| Compound | Symmetry | Case | Theory | Work function Φ [eV] |
|---|---|---|---|---|
| V4AuSiC2 | P-6m2 | (11-20) surface, 4.4 Å film | vdW-DF-C09 | 4.05 |
| CuAg8(001) slab | C2/m | film thickness 10.7 Å | r2SCAN | 4.21 |